Q: What does HSE06 give for the (Si_{B}–Mg_{B}) defect complex in h-BN (at the measured lattice, charge +1, spin 1/2, about C1 symmetry, nucleus: N with 2 B at 1.43 to 1.44 Å and 1 Mg at 2.00 Å, with the most spin)?
A: The principal ¹⁴N hyperfine value (smallest in size) is 8.97 MHz, the principal ¹⁴N hyperfine value (middle in size) is 10.8 MHz, the principal ¹⁴N hyperfine value (largest in size) is 115 MHz and the core-polarization part of the isotropic ¹⁴N hyperfine coupling is -34.7 MHz.

Task: estimate the HSE06 result for Li on Ga's site next to interstitial H in wurtzite GaN [P63mc] (charge 0, spin 1/2, about Cs symmetry, nucleus: N with 4 Ga at 1.94 to 1.96 Å, 3.0 Å from the atom with the most spin, mean of 2 alike).
Answer: principal ¹⁴N hyperfine value (smallest in size) 0.92 MHz, principal ¹⁴N hyperfine value (middle in size) 0.93 MHz, principal ¹⁴N hyperfine value (largest in size) 9.37 MHz and core-polarization part of the isotropic ¹⁴N hyperfine coupling -2.74 MHz